Calculated properties

With MACE-MPA-0 (machine-learned potential), we obtain for the scandium indium gallium oxide ScInGa2O6 (P-6m2, hexagonal) (2 + 2 superlattice) a ΔEf of -2.36 eV/atom.
Calculations on AgAuNbTaSc2 (Cm, monoclinic) (1 + 1 superlattice) with r2SCAN (remark: doubtful: it includes the strain energy of another functional's geometry) yield a ΔEf of -0.10 eV/atom.
With vdW-DF-C09, we obtain for VWSe2Te2 (P3m1, trigonal) a ΔEf of -0.36 eV/atom.
With LDA, we obtain for a sheet of zirconium sulfide ZrS2 a ΔEf of -1.70 eV/atom.
With LDA, we obtain for a sheet of NbS2 (remark: doubtful: it includes the strain energy of another functional's geometry) a ΔEf of -1.11 eV/atom.
Calculations on TiClF (P6_3/mmc, hexagonal) with SevenNet-l3i5 (machine-learned potential) yield a ΔEf of -2.00 eV/atom.
Calculations on NiCuAl2 (P4/mmm) with PBE yield a ΔEf of -0.45 eV/atom.
With PBEsol, we obtain for MnFeNi2 (I4/mmm) (remark: doubtful: it includes the strain energy of another functional's geometry) a ΔEf of 0.04 eV/atom.
Calculations on HfCl4 (P2/c) with r²SCAN+D3(BJ) yield a ΔEf of -2.16 eV/atom. Measurements on it find a formation enthalpy of -237 kcal/mol (298 K).
Calculations on ordered In0.5Ga0.25Al0.25Sb0.5As0.5 (Pmm2, orthorhombic) (2 + 2 superlattice) with MS2 (remark: doubtful: it includes the strain energy of another functional's geometry) yield a ΔEf of -0.20 eV/atom.
With revPBE, we obtain for ordered CsSnI0.5Br0.5Cl2 (P4/mmm, tetragonal) (1 + 1 superlattice) (remark: doubtful: it includes the strain energy of another functional's geometry) a ΔEf of -1.30 eV/atom.
Calculations on intermetallic TiNbRe2 (C2/m, monoclinic) with LAK yield a ΔEf of -0.33 eV/atom.